zirconium monotelluride [P-6m2], dilute Ba solute by DFT (r2SCAN) (remark: it replaces Zr; with a chemical potential of -0.74 eV for the replaced atom) → solution energy referenced to the solute's elemental chemical potential 0.70 eV
Ag2 Al1 Sc1 [Fm-3m], dilute Ni solute by DFT (r2SCAN) (remark: it replaces Ag; with a chemical potential of -0.07 eV for the replaced atom) → solution energy referenced to the solute's elemental chemical potential -0.30 eV
In4Sb3As [P-43m], dilute Al solute by r2SCAN+rVV10 (remark: it replaces In; with a chemical potential of -0.4 eV for the replaced atom) → solution energy referenced to the solute's elemental chemical potential -0.51 eV
trinickel boride [Pnma], dilute O(B) by DFT (r2SCAN) (remark: with a chemical potential of -0.97 eV for the replaced atom) → solution energy referenced to the solute's elemental chemical potential 0.12 eV
Rh3 Sc1 Si7 [R-3c], dilute B(Si) by DFT (r2SCAN) (remark: with a chemical potential of 0.0 eV for the replaced atom) → solution energy referenced to the solute's elemental chemical potential 1.08 eV
ScMn6Sn6 [P6/mmm], dilute Al solute by DFT (r2SCAN) (remark: it replaces Sn; with a chemical potential of -0.03 eV for the replaced atom) → solution energy referenced to the solute's elemental chemical potential -0.26 eV
Au3 Ca1 Ga1 [Pa-3], dilute Si solute by DFT (r2SCAN) (remark: it replaces Ga; with a chemical potential of -0.59 eV for the replaced atom) → solution energy referenced to the solute's elemental chemical potential -0.17 eV
Ga1 Rh1 Th1 [P-62m], dilute Sn solute by DFT (r2SCAN) (remark: it replaces Ga; with a chemical potential of -0.87 eV for the replaced atom) → solution energy referenced to the solute's elemental chemical potential -0.82 eV
Ni2 Si1 Y1 [Pnma], dilute P solute by DFT (r2SCAN) (remark: it replaces Si; with a chemical potential of -1.57 eV for the replaced atom) → solution energy referenced to the solute's elemental chemical potential -2.12 eV
BaMg2Ge2 [I4/mmm], dilute B solute on Ge's site by DFT (r2SCAN) (remark: with a chemical potential of -0.59 eV for the replaced atom) → solution energy referenced to the solute's elemental chemical potential 1.80 eV
Sb4Te3 [R-3m], dilute Sn solute by r2SCAN+rVV10 (remark: it replaces Sb; with a chemical potential of 0.0 eV for the replaced atom) → solution energy referenced to the solute's elemental chemical potential -0.52 eV
tetragonal tungsten disilicide, dilute V solute by DFT (r2SCAN) (remark: it replaces W; with a chemical potential of -0.94 eV for the replaced atom) → solution energy referenced to the solute's elemental chemical potential -1.36 eV